Simulation summary

With WC, we obtain for Ir3Pt5 (P4/mmm) (remark: doubtful) a density of states within about 0.2 eV of the Fermi level of 1.623 states/eV per atom.
With rVV10, we obtain for monoclinic C$_{10}$H$_{24}$P$_{2}$O$_{4}$ (C2/m) (+2% uniaxial strain along [001], other dimensions held) (remark: doubtful) a hole mass (harmonic mean over directions) of 3.101 m_e.
With r2SCAN meta-GGA, we obtain for monoclinic In$_{2}$ZnSiO$_{4}$ (C2/m) a shortest distance from In to its first shell of neighbours of 2.224 Å and a longest distance from In to its first shell of neighbours of 2.309 Å.
With r2SCAN meta-GGA, we obtain for tetragonal TiAu$_{2}$Ga (P4/mmm) (remark: without LO-TO splitting) a highest zone-center phonon of 222 cm⁻¹.